At the revPBE level, Al2NiRh(110) [P4/mmm, tetragonal] (8.4 Å film) (remark: doubtful: it includes the strain energy of another functional's geometry) shows a specific surface energy of 1.62 J m-2. At the hybrid DFT (HSE06) level, the (010) surface of NbVO5 [Cm] (7.4 Å film) shows an E_vac − E_VBM of 8.01 eV. According to PET-MAD-S 1.6 (machine-learned potential), Ge substituting for Al (site 2 of 4) in Nb3Al8 [C2/m] (1 in 24) has a substitution energy of 0.15 eV. At the hybrid DFT (HSE06) level, the neutral point defect V_Sn in GeSnO4 [P2_1/c, monoclinic] (36-atom cell) (remark: doubtful) shows a calculated max. energy gap near E_F of 0.727 eV. At the DFT (PBE) level, Li4GeSiS6(010) [Cm, monoclinic] (5.9 Å film) shows a specific surface energy of 0.23 J m-2. According to DFT (PBE), the (110) surface of ZrPtSi [F-43m] (10.8 Å film) has an E_vac − E_VBM of 3.86 eV. At the DFT (LDA) level, MoVS4 [P-6m2] shows a density of states within about 0.4 eV of the Fermi energy of 0.401 states/eV per atom, a spin polarization around the Fermi energy of -0.67 % and a maximum local spin moment of 0.029 μ_B. According to DFT (PBE), a (001) slab of karrooite (magnesium dititanate) (10.1 Å film) has a mean nearest-neighbor separation of 1.852 Å, a separation of the film's two opposite outermost atomic planes of 9.076 Å and a minimum nearest-neighbour distance of 1.685 Å. According to DFT (PBE), the point defect Pb_Al in Al2Li3 [R-3m, rhombohedral] (1 in 14) has a unit cell dimension a of 4.480 Å, a lattice constant c of 14.19 Å, a mean dopant-site bond length (CN = 14) of 3.024 Å and a relative change in volume per atom of 2.057 %. At the DFT (r2SCAN) level, Si4GeC3 [P3m1, trigonal] shows a calculated energy gap of 0.00 eV. At the DFT (PBE) level, Al5NiCo(010) [Cm, monoclinic] (4.2 Å film) shows a work function Φ of 4.15 eV. According to EAM (force field), Fe2Co5 [C2/m] has a modulus of rigidity (Hill average) of 49.33 GPa, an isotropic Young's modulus in the Voigt–Reuss–Hill (VRH) scheme of 134.2 GPa, a ν_VRH of 0.361, an aggregate compressional wave velocity V_P of 5.133 km/s, a S-wave velocity of the polycrystalline material of 2.397 km/s and a Debye temperature from elastic constants of 358.8 K. At the revTPSS level, Hf2In2O7 [C2/m, monoclinic] (remark: doubtful: it includes the strain energy of another functional's geometry) shows a ΔH_f of -2.48 eV per atom. According to DFT (PBE), the (11-20) surface of δ-WN [P-6m2] (10.0 Å film) has a mean nearest-neighbor separation of 2.155 Å, a separation of the film's two opposite outermost atomic planes of 8.474 Å and a minimum nearest-neighbour distance of 2.109 Å. At the PBE+D3(BJ) level, SbAs7S12 [Pm] shows a ρ_calc of 4.052 g/cm3, a mean nearest-neighbor separation of 2.340 Å, a unit cell dimension a of 10.54 Å, a b-axis length of 3.590 Å, a lattice constant c of 11.16 Å and a β (conventional cell) of 90.30 degrees. According to rSCAN, Cs3P2Br4Cl5 [P1, triclinic] (remark: doubtful: it includes the strain energy of another functional's geometry) has a formation energy referenced to the P-3m1 phases of Cs3P2Cl9 and Cs3P2Br9 of 4.423 meV/atom. According to DFT (PBEsol), Ni2Pd2RuPtSi3 [Amm2, orthorhombic] has a density of states within about 0.4 eV of the Fermi energy of 0.461 states/eV per atom and a formation energy referenced to the Amm2 phases of PtPd3Ni2Si3 and PtRu3Ni2Si3 of 20.87 meV/atom. At the MACE-MPA-0+D3(BJ) (machine-learned potential) level, a sheet of Bi3SbSeTe5 [Cm, monoclinic] (2 layers) shows a cleavage energy E_cl of 0.45 J m-2. At the SevenNet-0 (machine-learned potential) level, Hf2SrBaO6 [I-42m, tetragonal] shows a mean atomic volume of 14.4 Å3/atom. According to DFT (LDA), a (110) slab of cassiterite (tin dioxide) (6.8 Å film) has a specific surface energy of 1.23 J m-2. At the PW91 level, RuHfSr2O6 [I4/m, tetragonal] shows a magnetic moment per atom of 0.20 Bohr magnetons per atom. According to r2SCAN+D3(BJ), the point defect P_S in PtSnSSe3 [P3m1, trigonal] (1 in 4) has a density of states within about 0.4 eV of the Fermi energy of 0.146 states/eV per atom. At the DFT (PBE) level, a neutral Al vacancy in RuPd4AlI2 [I4/mmm] (32-atom cell) shows a density of states within about 0.4 eV of the Fermi energy of 0.876 states/eV per atom. At the PBE+D3(BJ) level, antimony phosphide [P2_1, monoclinic] shows a unit cell dimension a of 3.892 Å, a b-axis length of 4.188 Å, a lattice constant c of 5.932 Å, a ρ_calc of 5.548 g/cm3, a mean nearest-neighbor separation of 2.573 Å and an average bond length from Sb to its 3 closest atoms of 2.599 Å.